Calculated properties

## NaP5 (Pnma)
phonons at Γ and the response to a field (r2SCAN) results
polar phonon's effective energy: 10 meV

## Ag$_2$WS$_4$ (No. 121)
r2SCAN+rVV10 results
volume: 23.9 Å³ per atom

## BaLaMgRuO$_6$ (No. 146)
r2SCAN meta-GGA results
energy of formation: -2.65 eV per atom

## AlB2-type YB$_2$
r2SCAN meta-GGA results
resistivity at 300 K of a square wire 8 nm wide in r2SCAN, with any correction for spin-orbit coupling: 27.4 μΩ cm
Drude lifetime of the electrons at 300 K in r2SCAN, with any correction for spin-orbit coupling: 12.4 fs
phonon-limited resistivity at 77 K by Ziman's formula: 1.00 μΩ cm
plasma energy in r2SCAN, with any correction for spin-orbit coupling: 5.21 eV
rise of the phonon-limited resistivity with temperature at 300 K in r2SCAN, with any correction for spin-orbit coupling: 0.481 % per K
ratio of the highest to the lowest resistivity by direction in r2SCAN, with any correction for spin-orbit coupling: 1.11